DFT results

compound & symmetry & system & method & volume per atom [Å^3/atom] \\
\hline
Bi2RuFeO6 & C2/m, #12 & at p = 3 GPa & DFT-r2SCAN & 12 \\